Simulation summary

r2SCAN with spin–orbit coupling predicts that conduction electrons in scheelite-type potassium perrhenate has a Seebeck coefficient at 900 K (doping 1e+18 per cm³) of -806 μV/K, a Seebeck coefficient at 900 K (doping 1e+19 per cm³) of -608 μV/K, a Seebeck coefficient at 900 K (doping 1e+20 per cm³) of -410 μV/K and a Seebeck coefficient at 900 K (doping 1e+21 per cm³) of -218 μV/K.